Simulation summary

At the r2SCAN+rVV10 level, the etch step Cl2(g) → 2 Cl (near the surface, with no covalent bond to it), with none of the surface's bonds parted (the first reaction of Cl2 near the C-C dimer bond of (*C)2(*CH)CH) on diamond(100)-(2×1), with one H on each dimer atom (1.01 nm² cell) (remark: its electronic state is in doubt) shows a transition-state Bader charge of the reacting C atom of 0.00 e.